## low-density a-InGaZnO4 model with ρ = 5.53 g·cm⁻³, O atom (bonded to 1 In and 2 Ga at 1.82 to 2.21 Å), pristine, quenched model 7
r2SCAN results
remark: such values missed their lab check; a learned potential made the glass
quadrupole coupling C_Q of ¹⁷O: 5.50 MHz
field-gradient asymmetry η: 0.36